Simulation summary

crystal & symmetry & system & experiment & method & remark & result \\
\hline
IrTa3Zr2 (10-10) surface & P63/mmc & 9.5 Å thick film & - & TASK & - & electron work function 3.41 eV \\
Mn3Cs2Te4 & Ibam & substitutional bismuth on the tellurium site, 1/16 substitution & - & HSE06 & not the ground state; doubtful & calculated maximum bandgap in the neighbourhood of the Fermi energy 0.871 eV \\
Ga5InP3As3 & Pmm2 & neutral oxygen interstitial, 24-atom supercell, elemental reference states & - & PBEsol & - & energy of formation -1.41 eV \\
Al5P3Sb2 & Imm2 & - & - & r2SCAN & doubtful & CBM effective mass 0.34 m_0 \\
InZnMoF6 & P312 & neutral vacant fluorine site, calculated in a cell of 27 atoms & - & DD-RSH-CAM & - & calculated energy gap between occupied and unoccupied states 3.238 eV; net spin magnetic moment per cell 10 μB; maximum site-projected spin moment 2.179 μB \\
PtMg2SrGe & I4mm & - & - & optB86b-vdW & - & average DOS within approximately ±0.4 eV of the Fermi level 0.456 states/eV per atom \\
Au4Cu & I4/m & (100) surface, 12.8 Å film & Cu0.2Au0.8 (alloy): mean surface energy = 1.14 J/m² (1123 K) & HSE06 & doubtful: it includes the strain energy of another functional's geometry & surface formation energy 1.16 J/m2 \\
Sr2FeAlO6 & P4/mmm & neutral Sr vacancy, 40-atom cell, from the pure elements & - & TM & doubtful: it includes the strain energy of another functional's geometry & energy of formation 9.10 eV \\
AlLa2Si & Pmc21 & substitutional arsenic on the silicon site, 1/8 substitution & - & HSEsol & - & average DOS within approximately ±0.4 eV of the Fermi level 0.704 states/eV per atom \\
AlDy & Pm-3m & - & - & LDA & - & average DOS within approximately ±0.2 eV of the Fermi level 4.170 states/eV per atom; mean Fermi speed 0.749 10⁵ m/s; spin polarization near the Fermi level -89.37 %; maximum site-projected spin moment 5.151 μB \\
TiWO4 (100) surface & P21212 & 4.6 Å thick film & - & SOGGA & - & electron affinity χ 5.13 eV \\
Ga2NiSc (001) surface & Cmcm & 6.4 Å thick film & - & r2SCAN & - & surface formation energy 1.83 J/m2 \\
Ni5Pt4Fe3Mn & Cm & - & - & r2SCAN & - & volume 12.8 Å^3/atom \\
HfSn4SSe9 & Cm & sheet, 2 layers & - & EV93 & - & calculated smallest direct gap 1.009 eV \\
CdK2Rb2P2 (11-20) surface & R-3m & 5.8 Å thick film & - & r2SCAN+D3(BJ) & - & E_vac − E_VBM 1.87 eV \\
Sn2Au3Pd4 (100) surface & C2/m & 8.4 Å thick film & - & HSE06 & - & calculated bandgap energy 0.00 eV \\
Al4LuLa3O12 & Im-3m & - & - & PBEsol & - & volume 10.5 Å^3/atom \\
Ti4PbCaBa2O12 & Fmm2 & - & - & r2SCAN & - & CBM effective mass 0.82 m_0 \\
D024 Pd3Ti & P63/mmc & substitutional tin on the titanium site (site 2 of 2), 1/12 substitution & - & r2SCAN-L & - & average DOS within approximately ±0.4 eV of the Fermi level 0.456 states/eV per atom \\
GaPd6CaSr & Cm & - & - & r2SCAN & - & aggregate shear-wave velocity VS 2.054 km s⁻¹; elastic-constant Debye temperature TD 259.4 K \\
RuAsSe & P21/c & - & - & LDA & doubtful: it includes the strain energy of another functional's geometry & E_f -0.46 eV per atom \\
B2 RuV & - & substitutional rhenium on the vanadium site, 1/16 substitution & - & TM & - & average DOS within approximately ±0.4 eV of the Fermi level 1.252 states/eV per atom \\
CdCa2I6 & P-31m & two-dimensional structure, 2-layer & - & HSE06+D3 & - & mean nearest-neighbour distance 3.051 angstrom; z_max − z_min of the atomic positions 10.65 angstrom; average layer-to-layer distance 7.161 angstrom \\
AuNb7 & P4/mmm & substitutional tantalum on the niobium site (site 3 of 3), 1/28 substitution & - & r2SCAN & - & unit cell dimension a 6.525 angstrom; unit cell dimension c 3.362 angstrom; avg. dopant–NN distance (14 neighbors) 3.039 angstrom; change in average atomic volume -0.002 % \\
BiZrY & I4/mmm & - & - & PBEsol & - & volume 25.5 Å^3/atom \\
Ir3ZrB4 & P63/m & substitutional carbon on the boron site (6-fold site), 1/16 substitution & - & PBEsol & - & average DOS within approximately ±0.4 eV of the Fermi level 0.281 states/eV per atom \\
VCo3Ni4 & I4/mmm & - & - & PBEsol & - & average DOS within approximately ±0.2 eV of the Fermi level 1.142 states/eV per atom; spin polarization near the Fermi level -43.89 %; Hill shear modulus 119.6 GPa; Young's modulus E in the Hill approximation 307.6 GPa; single-crystal elastic constant C11 339.1 GPa; single-crystal elastic constant C12 204.3 GPa \\
Hf3PtS8 & P2/m & sheet, 2 layers & - & r2SCAN & - & E_vac − E_VBM 6.52 eV \\
Ga7Cu2Sr3 (100) surface & C2/m & 9.1 Å thick film & - & optB88-vdW & - & electron work function 2.84 eV \\
double perovskite CoCa2TeO6 & - & - & - & r2SCAN+rVV10 & - & magnetization M 0.30 Bohr magnetons per atom \\
MoNb7 (100) surface & I4/mmm & 6.9 Å thick film & - & PBEsol & - & surface formation energy 2.47 J/m2 \\
GaHf4N2 & P21/m & neutral vacant hafnium site (3-fold site), calculated in a cell of 28 atoms & - & r2SCAN & - & average outward displacement of the defect's nearest neighbors 0.105 angstrom; largest displacement magnitude among host-lattice atoms 0.274 angstrom \\